Calculated properties

We ran DFT-PBEsol on Hf₂WAl₃ (R3̄m) and found that its mean density of states in a window of roughly ±0.4 eV centred on E_F is 0.631 states/eV per atom, its G_H is 98.30 GPa, its E_Hill is 242.4 GPa, its elastic stiffness constant C11 is 268.8 GPa, its elastic stiffness constant C12 is 85.50 GPa and its elastic stiffness constant C13 is 91.57 GPa.
When HfZrTaSe₆ (R3) is calculated with HSE06+D3(BJ) (remark: doubtful: it includes the strain energy of another functional's geometry), the energy relative to the composition-weighted average of Zr₂TaSe₆ and Hf₂TaSe₆ in their R3̄ forms is -0.242 meV per atom.